Calculated properties

Within RPBE, a single Ir atom adsorbed at the B step edge (triangular microfacet) of Co(0001) (remark: the same calculation in r2SCAN+rVV10 missed its lab check on metal adatoms; one such structure, met by chance) is found to have an adsorption energy from the free atom, once it has entered or rearranged the surface of -6.197 eV.
Within ωB97M-V//ωB97X-D3(BJ), gaseous TaHF2 (name: difluorohydridotantalum) (remark: a ground state's spin is unsure) is found to have a change in the cation's energy on relaxing from the neutral's geometry of -0.34 eV and a change in the anion's energy on relaxing from the neutral's geometry of 0.00 eV.
solid Zn(C8H14NO2)2 (C8H14NO2 has SMILES CCCN=C(C)C=C([O-])OC) (molecular crystal, sp. gr. P-1, Z(primitive) = 2) was studied in r²SCAN+rVV10//rev-vdW-DF2 (remark: the same calculation in rev-vdW-DF2 missed its lab check on differences between like compounds; melting and decomposition are ignored), where its log10 of the vapor pressure in Pa (25 °C) equals -7.3, its log10 of the vapor pressure in Pa (125 °C) equals -0.7, its log10 of the vapor pressure in Pa (175 °C) equals 1.5, its log10 of the vapor pressure in Pa (225 °C) equals 3.2 and its sublimation temperature at a vapor pressure of 1 Torr equals 465 K.
The reaction O-H* + Mo(cht)(CO)3 → O-Mo(CO)3(cht·H)* (Mo(cht)(CO)3 = tricarbonyl(cycloheptatriene)molybdenum) on SiOCH, modeled as methylated amorphous SiO2 with 2.8 Si-CH3 and 1.4 OH per nm² (1.45 nm² periodic slab, gas held at 10 Pa) was studied in transition-state theory on optB88-vdW//r²SCAN+rVV10 (remark: r2SCAN+rVV10 missed its lab check on sticking probabilities; a lower path may exist; a structure isn't fully relaxed; one patch of a glass that a learned potential made; the product can fall back, so it assumes a further step that takes 1 s; the slab may have a lower form), where its log10 of the net rate per site in s⁻¹, ignoring competing reactions (150 °C) equals -6.6, its log10 of the net rate per site in s⁻¹, ignoring competing reactions (250 °C) equals -8.2, its log10 of the net rate per site in s⁻¹, ignoring competing reactions (350 °C) equals -9.3 and its log10 of the net rate per site in s⁻¹, ignoring competing reactions (450 °C) equals -10.1.